{"formula": "anatase TiO2 with 1 Gd for Ti and 1 F for O in 16 formula units", "case": "lowest arrangement found, stress-free", "xc": "LDA", "remark": "the same calculation in r2SCAN+rVV10 missed its lab check; the rutile cell can't hold a distortion that may lower it; these methods wrongly put other TiO2 phases below rutile", "energy relative to the rutile phase [meV per formula unit]": -37.3}
{"formula": "α-PbO2-type TiO2 with 1 Zn for Ti and 2 F for O in 16 formula units", "case": "lowest arrangement found, stress-free", "xc": "PBEsol", "remark": "the same calculation in r2SCAN+rVV10 missed its lab check; these methods wrongly put other TiO2 phases below rutile; the α-PbO2-type cell's phonons weren't tested", "energy relative to the rutile phase [meV per formula unit]": -8.5}
{"formula": "anatase TiO2 co-doped with 2 Sc and 1 Mo on Ti sites per 16 formula units", "case": "most stable configuration found, fully relaxed cell", "xc": "LDA", "remark": "the same calculation in r2SCAN+rVV10 missed its lab check; the rutile cell can't hold a distortion that may lower it; these methods wrongly put other TiO2 phases below rutile", "energy relative to the rutile phase [meV per formula unit]": -24.3}
{"formula": "In/F co-substituted TiO2 (α-PbO2 type, 16 f.u., 1 In replacing Ti and 1 F replacing O)", "case": "most stable configuration found, fully relaxed cell", "xc": "LDA", "remark": "the same calculation in r2SCAN+rVV10 missed its lab check; these methods wrongly put other TiO2 phases below rutile; the α-PbO2-type cell's phonons weren't tested", "energy relative to the rutile phase [meV per formula unit]": -24.0}
{"formula": "(Mg, Sb) co-doped TiO2 in the α-PbO2 structure (2 Mg and 4 Sb on Ti sites per 12 f.u.)", "case": "most stable configuration found, fully relaxed cell", "xc": "r2SCAN+rVV10", "remark": "this method missed its lab check; these methods wrongly put other TiO2 phases below rutile; the α-PbO2-type cell's phonons weren't tested", "energy relative to the rutile phase [meV per formula unit]": 8.3}
{"formula": "(Y, V) co-doped TiO2 in the α-PbO2 structure (1 Y and 1 V on Ti sites per 16 f.u.)", "case": "most stable configuration found, fully relaxed cell", "xc": "r2SCAN+rVV10", "remark": "this method missed its lab check; the rutile cell can't hold a distortion that may lower it; these methods wrongly put other TiO2 phases below rutile; the α-PbO2-type cell's phonons weren't tested", "energy relative to the rutile phase [meV per formula unit]": -44.4}